Simulation summary

| Crystal | Space group | Case | Method | Remark | net magnetization [Bohr magnetons per atom] |
|---|---|---|---|---|---|
| Cd3MnSeTe3 | Amm2 | at 4 GPa | PBEsol | - | 0.6 |
| CoAgCaAs2 | I-4m2 | -1.5% biaxial strain in the (001) plane | AM05 | - | 0.0 |
| Ga4Mn | Im-3m | +3.6% biaxial strain in the (001) plane | LDA (VWN) | - | 0.0 |
| Sr2GaMnO5F | Pmmm | +4.5% shear strain between [100] and [001] | PBE | not the ground state | 0.3 |